Calculated properties

Compound  System  Theory  Remark  ¹¹⁵In quadrupole coupling C_Q (eQV_zz/h) [MHz]  ηQ
InGaZnO4 quenched into the amorphous state at 270 K ps⁻¹  In atom (bonded to 5 O; to 6 O without the defect; 3.61 Å from the defect) at interstitial H (charge -1; as a hydroxyl; nearest metals Ga at 2.3 Å, Ga at 2.8 Å, In at 3.3 Å, In at 3.3 Å and In at 3.6 Å)  DFT-r2SCAN  such values missed their lab check, which had only other elements; a learned potential made the glass; metals trap two of the electrons, and in HSE06 such forms are almost never as stable as charge +1  228  0.25